Simulation summary

Calculations on a surface Zn atom (bonded to 3 O; 1.0 Å below the adsorbate-free surface's top heavy atom) beside the adsorbed product of the step Hf(NEtMe)4 → Hf(NEtMe)3* + NEtMe* on bare (10-10) facet of hexagonal wurtzite ZnO (coverage 0.75 × 10¹⁴ cm⁻²) with PBEsol ΔSCF on r2SCAN+rVV10 geometries (remark: its lab check passed, but had no case like this; the product may have lower forms) yield a binding energy offset of the zinc 2p3/2 photoemission peak from the substrate's own peak of 0.63 eV. Calculations on a surface Zn atom (bonded to 3 O, and to Cl of the adsorbate; 2.7 Å below the adsorbate-free surface's top heavy atom) beside intact adsorbed BCl3 on clean amorphous InGaZnO4 surface (coverage 0.86 × 10¹⁴ cm⁻²) with HSE06 ΔSCF on r2SCAN+rVV10 geometries (remark: its lab check passed, but had no case like this; one small patch, and a learned potential made the glass; partly dissociated, with a bond stretched by over 18%; at best metastable, as a reacted form is lower) yield a binding energy offset of the zinc 2p3/2 photoemission peak from the substrate's own peak of 0.23 eV.